Computed values

crystal & symmetry & system & method & remark & result \\
\hline
barium titanate (BaTiO3) & Amm2 & Ti-site Ni (Ni(Ti)), +1% equibiaxial strain parallel to (001), Ni doping level 25% & HSE06 & - & theoretical electronic gap between occupied and empty levels 1.408 eV \\
WMoSe3Te & P3m1 & Te-site P (P(Te)), substituted fraction x = 1/4 & PBE+D3(BJ) & - & theoretical electronic gap between occupied and empty levels 0.000 eV \\
Cd3Hg3Se2Te4 & P3m1 & neutral Hg vacancy (site 2 of 3), 36-atom cell & PBE & - & theoretical electronic gap between occupied and empty levels 0.000 eV \\
Sc2In2AlN5 & R3m & neutral In vacancy (V(In)) (site 2 of 2), calculated in a cell of 40 atoms & PBEsol & - & theoretical electronic gap between occupied and empty levels 0.000 eV \\
Ge13Si & R3m & Ge-site Ga (Ga(Ge)) (site 12 of 13), x_Ga = 7.69% & PBEsol & - & theoretical electronic gap between occupied and empty levels 0.000 eV \\
GeBi2Sb2Te7 & P3m1 & Sb-site Ti (Ti(Sb)) (site 2 of 2), substituted fraction x = 1/6 & HSE06 & - & theoretical electronic gap between occupied and empty levels 0.299 eV; total spin moment m_s of the cell 1.001 μ_B; maximum local spin moment 1.034 μ_B \\
Ga3AsSb2 & I-4m2 & neutral Ga vacancy (V(Ga)) (next to 4 Sb), calculated in a cell of 30 atoms & PBEsol+D3 & - & theoretical electronic gap between occupied and empty levels 0.000 eV \\
InGa2Al2N5 & R3m & N-site O (O(N)) (next to 3 Al and 1 Ga), x_O = 20% & PBEsol & - & theoretical electronic gap between occupied and empty levels 0.000 eV \\
In6PAs3Sb2 & P3m1 & In-site Sn (Sn(In)) (site 1 of 6), substituted fraction x = 1/18 & r²SCAN & - & theoretical electronic gap between occupied and empty levels 0.000 eV \\
Na3Li3Bi2 & P-6m2 & - & PBEsol & - & theoretical electronic gap between occupied and empty levels 0.084 eV \\
WMoSe2Te2 & P-6m2 & neutral antisite Se on the W sublattice (Se(W)), calculated in a cell of 24 atoms & r2SCANh & - & theoretical electronic gap between occupied and empty levels 0.610 eV \\
chalcopyrite copper indium diselenide & I-42d & - & r²SCAN & - & theoretical electronic gap between occupied and empty levels 0.041 eV \\
Se & P3121 & Sb substituting for Se, 5.56% Sb & r2SCAN+D3(BJ) & - & theoretical electronic gap between occupied and empty levels 0.000 eV \\
Zr3Te2S & R32 & neutral native Zr interstitial (Zr(i)), calculated in a cell of 24 atoms & PBE & - & theoretical electronic gap between occupied and empty levels 0.000 eV \\
Sn3Si3Ge10 & Imm2 & Sn-site Mn (Mn(Sn)) (next to 2 Ge and 2 Si), substituted fraction x = 1/6 & HSEsol & doubtful: the moment doesn't fit the electron count, so bands are partly filled on this k-mesh & theoretical electronic gap between occupied and empty levels 0.000 eV; total spin moment m_s of the cell 4 μ_B; maximum local spin moment 3.979 μ_B \\
Sb4Te5Se & Pm & Te-site P (P(Te)) (site 5 of 5), x_P = 20% & LDA & - & theoretical electronic gap between occupied and empty levels 0.000 eV \\
InGa7As7Se & P1 & far pair & PBEsol & - & theoretical electronic gap between occupied and empty levels 0.000 eV \\
Pb6SSe5 & C2/m & P substituting for Se (site 3 of 3), 10% P & PBE & - & theoretical electronic gap between occupied and empty levels 0.000 eV; theoretical maximum gap around the Fermi energy 0.202 eV \\
potassium tetraselenoantimonate (K3SbSe4) & R3c & Sb-site As (As(Sb)), substituted fraction x = 1/4 & HSE06@PBE & - & theoretical electronic gap between occupied and empty levels 2.229 eV \\
W2S3Se & P3m1 & neutral interstitial F atom (F(i)), calculated in a cell of 24 atoms & rev-vdW-DF2 & - & theoretical electronic gap between occupied and empty levels 0.000 eV \\
Ge3Si5 & P3m1 & neutral native Ge interstitial (Ge(i)), calculated in a cell of 32 atoms & PBEsol & - & theoretical electronic gap between occupied and empty levels 0.000 eV \\
SnGeO2 & P4/nmm & neutral O vacancy (V(O)) (next to 4 Sn), calculated in a cell of 32 atoms & HSE06@PBE & - & theoretical electronic gap between occupied and empty levels 0.596 eV \\
WMoS3Se & P3m1 & neutral S-on-Mo antisite (next to 6 S), 36-atom cell & PBE+D3(BJ) & - & theoretical electronic gap between occupied and empty levels 0.000 eV \\
C40 molybdenum disilicide & - & neutral interstitial Li atom (Li(i)), calculated in a cell of 27 atoms & r²SCAN & - & theoretical electronic gap between occupied and empty levels 0.000 eV \\
α-SnS & Pnma & Ga substituting for Sn, 25% Ga & PBE+D2 & - & theoretical electronic gap between occupied and empty levels 0.000 eV \\
Li8BC7 & C2/m & far pair & PBE0@PBE & - & theoretical electronic gap between occupied and empty levels 2.261 eV; total spin moment m_s of the cell 2 μ_B; maximum local spin moment 0.137 μ_B \\
In3GaPAs3 & R3m & neutral P vacancy, 32-atom cell & PBEsol & - & theoretical electronic gap between occupied and empty levels 0.000 eV \\
pyrite-type zinc diselenide & - & Se-site I (I(Se)), substituted fraction x = 1/16 & PBEsol & - & theoretical electronic gap between occupied and empty levels 0.126 eV \\
In4TeSe2S & P3m1 & S-site P (P(S)), substituted fraction x = 1/4 & LDA & doubtful: the moment doesn't fit the electron count, so bands are partly filled on this k-mesh & theoretical electronic gap between occupied and empty levels 0.000 eV \\
hafnium diselenide (HfSe2) & P-3m1 & Se-site N (N(Se)), -0.5% equibiaxial strain parallel to (0001), N doping level 25% & HSE06 & doubtful: the moment doesn't fit the electron count, so bands are partly filled on this k-mesh & theoretical electronic gap between occupied and empty levels 0.000 eV; total spin moment m_s of the cell 0.749 μ_B; maximum local spin moment 0.356 μ_B \\
GeSi5 & P3m1 & neutral Ge vacancy (V(Ge)), calculated in a cell of 24 atoms & PBEsol & - & theoretical electronic gap between occupied and empty levels 0.000 eV \\
YSc4N5 & C2/m & Sc-site Mg (Mg(Sc)) (site 2 of 2), substituted fraction x = 1/12 & PBEsol & - & theoretical electronic gap between occupied and empty levels 0.000 eV \\